Computed values

According to hybrid DFT (HSE06), niobium-site lithium in cubic perovskite NbBaO₃ [Pm-3m] (substituted fraction x = 1/8) (remark: doubtful) has an electronic DOS in a window of about ±0.4 eV centered on the Fermi energy of 0.121 states/eV per atom. At the TM level, titanium-site hafnium in Al₉NbTi₂ [I4/mmm] (substituted fraction x = 1/8) (remark: doubtful: it includes the strain energy of another functional's geometry) shows an energy of substitution of 0.15 eV. At the DFT (r2SCAN) level, a CuGeSiP₃(010) slab [Cm] (thickness t = 3.7 Å) shows an average nearest-neighbour interatomic distance of 2.211 Å, a distance between the top and bottom atomic planes of the slab of 2.753 Å and a minimum atomic pair distance r_min of 2.176 Å. At the vdW-DF-C09 level, the (11-20) surface of Ba2MgAu [R3m] (4.7 Å film) (remark: doubtful: it includes the strain energy of another functional's geometry) shows a surface energy per unit area of 0.67 J/m². According to SCAN+rVV10, BaRu2O6 [Pbam] has an electronic DOS in a window of about ±0.4 eV centered on the Fermi energy of 0.646 states/eV per atom. At the vdW-DF3-opt2 level, an Al₃CuNi₂Y₃(10-10) slab [P-62m] (thickness t = 6.0 Å) shows a work function Φ of 3.18 eV. According to r²SCAN+SOC, palladium-site zinc in InPd₂RhSc₄ [R-3m] (substituted fraction x = 1/8) has an electronic DOS in a window of about ±0.4 eV centered on the Fermi energy of 0.591 states/eV per atom. At the DFT-PBEsol level, a neutral nickel antisite on the palladium site in Ni₇Pd [Fm-3m] (32 atoms/cell) (remark: doubtful) shows a net spin magnetic moment per cell of 19.04 μ_B. According to PET-OMat-S (machine-learned potential), molybdenum-site lithium in A15 PtMo₃ (substituted fraction x = 1/24) has an energy of substitution of 0.62 eV. At the vdW-DF2 level, Sr₂O₅I [C2] shows an electronic DOS in a window of about ±0.2 eV centered on the Fermi energy of 0.438 states/eV per atom. At the DFT (LDA) level, bismuth-site lithium in bismuth oxytelluride (Bi₂O₂Te) [I4/mmm] (substituted fraction x = 1/10) shows an electronic DOS in a window of about ±0.4 eV centered on the Fermi energy of 0.225 states/eV per atom. At the DFT (r2SCAN) level, a (11-20)-oriented film of Al₂InNAs₂ (approximately 8 Å thick, indexed in the unit cell of the ordered structure) shows an IP of 5.53 eV. At the GW (G0W0@r²SCAN) level, a PdAg₂O₂(110) slab [C2/m] (thickness t = 8.5 Å) shows a calculated E_g (direct) of 0.941 eV. At the DFT (r2SCAN) level, a ULi₂Br₆(110) slab [C2/m] (thickness t = 11.3 Å) shows a highest spin magnetic moment among all atomic sites of 1.935 μ_B. According to MGGAC, a neutral Ni-on-Ir antisite in ScIr2NiB [P4/mmm] (30-atom cell) has an electronic DOS in a window of about ±0.4 eV centered on the Fermi energy of 0.295 states/eV per atom. At the mBEEF level, BaMgAu2Al2 [P-3m1] shows an electronic DOS in a window of about ±0.2 eV centered on the Fermi energy of 0.366 states/eV per atom.